At the r2SCAN+rVV10//rev-vdW-DF2 level, adsorbed SiI$_2$ on Co/Si-terminated CoSi$_2$(110) (remark: the same calculation in rev-vdW-DF2 missed its lab check; an adsorbate has partly split) shows a binding energy to the surface (negative if bound) of -2.99 eV and an energy of formation from HI(g), SiH$_4$(g) and H$_2$(g) of -2.81 eV.

According to RPBE//rev-vdW-DF2, Al(CH$_3$CH(CH$_2$)CH$_3$)F$_2$ adsorbed on Al-terminated Al$_3$Ta(110) (remark: the same calculation in rev-vdW-DF2 missed its lab check) has a binding energy to the surface (negative if bound) of -1.30 eV and an E$_{form}$ using solid Al and CH$_4$, HF and H$_2$ gases as references of -0.70 eV.

According to rev-vdW-DF2, cyclo[CH2CH2CH2CH2CH2CH2CH2CH2] adsorbed on Rh(111) (remark: this method missed its lab check) has a binding energy to the surface (negative if bound) of -0.86 eV and a formation energy (reference species: CH$_4$(g), H$_2$(g)) of 4.60 eV.

At the rev-vdW-DF2 level, MoO$_2$I adsorbed on the Si-terminated Mo$_3$Si(110) surface (remark: this method missed its lab check) shows a binding energy to the surface (negative if bound) of -4.73 eV and an E$_{form}$ using solid Mo and HI, H$_2$O and H$_2$ gases as references of -2.98 eV.

At the RPA@PBEsol//r2SCAN+rVV10 level, AlMe2Cl adsorbed on β-Si3N4(0001) with 6.0 Cl and 6.0 NH per nm² (coverage 0.67 per nm², intact) (remark: not checked against measurements; counts from the monomer, though the vapour can be largely dimers; at best metastable, as a reacted form is lower in r2SCAN+rVV10) shows a ΔE$_{ads}$ (negative means binding) of -0.32 eV.

At the RPBE level, N2 adsorbed on bare Mo(110) (coverage 0.89 per nm², intact) (remark: the same calculation in r2SCAN+rVV10 missed its lab check) shows a ΔE$_{ads}$ (negative means binding) of -0.85 eV.

At the r2SCAN+rVV10 level, SiH$_3$(NiPr$_2$) on a Ge(100)-(2×1) slab whose dimer atoms each carry one Cl (coverage 0.78 per nm², intact) (remark: not checked against measurements; at best metastable, as a reacted form is lower in r2SCAN+rVV10) shows a ΔE$_{ads}$ (negative means binding) of -0.43 eV.

At the ωB97M-V//r2SCAN+rVV10 level, imidazole adsorbed on amorphous Al2O3 with 7.2 OH per nm² (coverage 0.90 per nm², intact) (remark: not checked against measurements; one small patch, and a learned potential made the glass; the surface is metastable, as it has a lower form) shows a ΔE$_{ads}$ (negative means binding) of -1.59 eV.

According to r2SCAN+rVV10, aniline adsorbed on hydroxylated wurtzite ZnO(0001), with 5.6 bridging OH per nm² (coverage 0.92 per nm², intact) (remark: not checked against measurements; the slab has an unscreened polarization field; a bond of the surface opens) has a ΔE$_{ads}$ (negative means binding) of -1.69 eV.

At the rev-vdW-DF2 level, cod adsorbed on Si-terminated IrSi(011) (axes b < a < c) (cod: 1,5-cyclooctadiene) (remark: this method missed its lab check) shows a binding energy to the surface (negative if bound) of -1.87 eV and a formation energy (reference species: CH$_4$(g), H$_2$(g)) of 6.32 eV.

At the r2SCAN+rVV10 level, SiHMe3 adsorbed on bare Ir(111) (coverage 0.98 per nm², intact) (remark: this method missed its lab check; at best metastable, as a reacted form is lower in r2SCAN+rVV10) shows a ΔE$_{ads}$ (negative means binding) of -0.54 eV.

At the r2SCAN+rVV10 level, ZrCl$_4$ on hydroxylated α-quartz SiO$_2$(0001) with 9.7 geminal (Q2) silanols per nm² (coverage 0.70 per nm², intact) (remark: this method missed its lab check) shows a ΔE$_{ads}$ (negative means binding) of -1.18 eV.

At the rev-vdW-DF2//r2SCAN+rVV10 level, octafluorocyclobutane adsorbed on Si(100)-(2×1), with one F on each dimer atom (coverage 0.85 per nm², intact) (remark: not checked against measurements) shows a ΔE$_{ads}$ (negative means binding) of -0.26 eV.

At the r2SCAN+rVV10 level, AlEt3 adsorbed on bare NiSi(010), in the setting Pnma, whose b is the shortest axis (coverage 0.89 per nm², intact) (remark: not checked against measurements; the thin slab distorts; counts from the monomer, though the vapour can be largely dimers; the surface is metastable, as it has a lower form; at best metastable, as a reacted form is lower in r2SCAN+rVV10) shows a ΔE$_{ads}$ (negative means binding) of -1.75 eV.

At the rev-vdW-DF2 level, Al(acac)I2 adsorbed on Al/Ni-terminated NiAl(110) (acac: acetylacetonate) (remark: this method missed its lab check) shows a binding energy to the surface (negative if bound) of -1.07 eV and a formation energy relative to Al(s), CH$_4$(g), H$_2$O(g), HI(g) and H$_2$(g) of 0.34 eV.

According to r2SCAN+rVV10, acetic acid adsorbed on bare rutile TiO2(110) (coverage 0.87 per nm², intact) (remark: depends on the slab's thickness; at best metastable, as a reacted form is lower in r2SCAN+rVV10) has a ΔE$_{ads}$ (negative means binding) of -1.56 eV.

At the r2SCAN+rVV10 level, HfCp(NMe2)3 adsorbed on bare monoclinic HfO2(-111) (coverage 0.76 per nm², intact) (remark: not checked against measurements) shows a ΔE$_{ads}$ (negative means binding) of -3.05 eV.

At the ωB97M-V//r2SCAN+rVV10 level, InMe3 adsorbed on Si0.5Ge0.5(100), with OH on each dimer's Si and H on its Ge, on alternate sides of the row (coverage 0.82 per nm², intact) (remark: not checked against measurements; one random arrangement of the alloy; at best metastable, as a reacted form is lower in r2SCAN+rVV10) shows a ΔE$_{ads}$ (negative means binding) of -1.08 eV.

According to r2SCAN+rVV10, 1,2,4-triazole adsorbed on bare α-MoO3(010) (coverage 0.77 per nm², intact) has a ΔE$_{ads}$ (negative means binding) of -0.39 eV.

At the RPBE-D3//r2SCAN+rVV10 level, atomic N adsorbed on fluorinated bixbyite In2O3(111), with 3.4 bridging F per nm² (coverage 0.56 per nm²) (remark: not checked against measurements; the gap nearly closes, so it's sensitive to the cell and method; a bond of the surface opens) shows a ΔE$_{ads}$ (negative means binding) of -1.98 eV and an adsorption energy using one-half the total energy of free N$_2$ as the zero of 3.07 eV.

According to RPBE-D3//r2SCAN+rVV10, MoF$_6$-adsorbed hydroxylated bixbyite Y$_2$O$_3$ (111) surface, 3.1 bridging OH groups/nm² (coverage 0.52 per nm², intact) (remark: not checked against measurements; a bond of the surface opens) has a ΔE$_{ads}$ (negative means binding) of -3.16 eV.

According to rev-vdW-DF2, SiBr$_4$/HfSi(210) (Si termination, lattice parameters b < c < a) (remark: this method missed its lab check) has a binding energy to the surface (negative if bound) of -0.91 eV and an energy of formation from HBr(g), SiH$_4$(g) and H$_2$(g) of -3.90 eV.

At the ωB97M-V//r2SCAN+rVV10 level, atomic hydrogen on an unsupported WS$_2$ monolayer (coverage 0.72 per nm²) (remark: not checked against measurements) shows a ΔE$_{ads}$ (negative means binding) of -0.37 eV and an adsorption energy using one-half the total energy of free H$_2$ as the zero of 1.99 eV.

According to vdW-DF2, Hf(OMe)4 adsorbed on bare β-Mo2N(001) (coverage 0.69 per nm², intact) (remark: the same calculation in r2SCAN+rVV10 missed its lab check; counts from the monomer, though the vapour can be largely dimers; the surface is metastable, as it has a lower form) has a ΔE$_{ads}$ (negative means binding) of -2.83 eV.

According to rev-vdW-DF2, RhH(PF$_3$)$_4$ adsorbed on RhSi(011) (MnP type, b < a < c setting) with Si termination (remark: this method missed its lab check) has a binding energy to the surface (negative if bound) of -0.63 eV and an E$_{form}$ using solid Rh and HF, PH$_3$ and H$_2$ gases as references of -8.13 eV.

According to r2SCAN+rVV10, ZrCl4 adsorbed on bare β-Ga2O3(010) (coverage 0.73 per nm², intact) (remark: not checked against measurements; the surface is metastable, as it has a lower form; at best metastable, as a reacted form is lower in r2SCAN+rVV10; a bond of the surface opens) has a ΔE$_{ads}$ (negative means binding) of -3.87 eV.

At the r2SCAN+rVV10 level, SiH$_2$Cl$_2$ on unpassivated, bare Cu(100) (coverage 0.99 per nm², intact) (remark: this method missed its lab check; at best metastable, as a reacted form is lower in r2SCAN+rVV10) shows a ΔE$_{ads}$ (negative means binding) of -1.02 eV.

At the RPBE-D3//r2SCAN+rVV10 level, SiMe3Cl adsorbed on bare monoclinic WO3(001) (coverage 0.92 per nm², intact) (remark: not checked against measurements) shows a ΔE$_{ads}$ (negative means binding) of -0.66 eV.

At the RPBE level, distorted cubic TaN(100), bare, with adsorbed N$_2$ (coverage 0.65 per nm², intact) (remark: the same calculation in r2SCAN+rVV10 missed its lab check; the thin slab distorts; the surface is metastable, as it has a lower form) shows a ΔE$_{ads}$ (negative means binding) of 0.07 eV.

According to vdW-DF2, pyrrole adsorbed on TiN(111), with a full layer of NH in the places of the next N (coverage 1.08 per nm², intact) (remark: not checked against measurements; an idealized termination) has a ΔE$_{ads}$ (negative means binding) of -0.35 eV.

According to RPBE//rev-vdW-DF2, BH$_2$F(ads) on Ru(0001) (remark: the same calculation in rev-vdW-DF2 missed its lab check; a bond is so stretched that an adsorbate may be little more than its pieces) has a binding energy to the surface (negative if bound) of -1.62 eV and an energy of formation from BH$_3$(g), HF(g) and H$_2$(g) of -2.93 eV.

According to optB88-vdW//rev-vdW-DF2, Cl(ads) on tetragonal MoSi$_2$(112) with Si termination and 9.7 O(ads) per nm² already present (1.24 nm² cell) (remark: the same calculation in rev-vdW-DF2 missed its lab check on clean surfaces; the surface itself rearranges; the layer rearranges into a lower form than its reference; the layer has a lower arrangement that the search missed; the search may have missed a lower arrangement of the layer; may include a further rebuilding of the surface) has a binding energy to the surface (negative if bound) of -3.72 eV and a change in E$_{ads}$ with respect to the pristine surface (positive = less strongly bound) of 0.04 eV.